Calculated properties

## (001) MnP-type nickel monosilicide surface, 14.0 Å film
r²SCAN results
remark: doubtful: it includes the strain energy of another functional's geometry
surface energy σ: 2.09 J/m2

## (100) Al5P3As2 surface (Imm2), 7.9 Å film
GGA-PBE results
surface energy σ: 0.80 J/m2